Simulation summary

crystal & symmetry & functional & result \\
\hline
Ba$_{2}$GaPd$_{4}$Sn & #164 & DFT-r2SCAN & number of electrons in occupied 4p states per Ga atom 2.3; band center ε_4p − E$_{F}$ of occupied Ga states -2.53 eV; number of electrons in occupied 5s states per Sn atom 1.5; band center ε_5s − E$_{F}$ of occupied Sn states -7.84 eV; number of electrons in occupied 5p states per Sn atom 3.1; band center ε_5p − E$_{F}$ of occupied Sn states -2.84 eV \\
Na$_{2}$O$_{2}$STi & #15 & r²SCAN shifted to the HSE06 gap & static refractive index n(0) 1.94; clamped-ion dielectric permittivity ε(∞) 3.75; index of refraction at 589 nm 2.00; optical birefringence (λ → ∞) 0.188; birefringence value (Δn) at λ = 589 nm 0.232; Abbe number (ν$_{d}$) 19 \\
SrCo2(AsO4)2 & P-1 & r²SCAN+U & electron effective mass 0.50 m_0 \\
MgRu$_{5}$Ta$_{4}$ & #123 & DFT-r2SCAN & ε$_{2}$^inter(0.5 eV) 51; ε$_{2}$^inter(0.75 eV) 46; ε$_{2}$^inter(1 eV) 29; ε$_{2}$^inter(1.25 eV) 26; ε$_{2}$^inter(1.5 eV) 21; ε$_{2}$^inter(2 eV) 20 \\
FeNb$_{4}$Si$_{3}$ & #140 & DFT-r2SCAN & E$_{f}$ -0.64 eV atom⁻¹ \\
Na$_{2}$PaPo$_{3}$ & #12 & r²SCAN+rVV10 & first-neighbor distance r(Pa–Po) 3.17 angstrom; first-neighbor distance r(Na–Po) 3.22 angstrom \\
Nb3Fe2 & P4/mmm & DFT-r2SCAN & computed E$_{g}$ 0.00 eV \\
AsHfZr & #189 & DFT-r2SCAN & avg. Bader vol. (Hf) 17.2 Å³; avg. Bader vol. (Zr) 17.1 Å³; avg. Bader vol. (As) 23.9 Å³ \\